At the PBEsol level, a film with its surfaces parallel to the (110) planes of Ir1 Mg1 Sc2 (thickness: approx. 9 Å, indexing: ordered cell, substitution: Co for outermost Ir) shows a density of electronic states g(E) within roughly 0.2 eV on either side of the Fermi level of 0.838 states/eV per atom.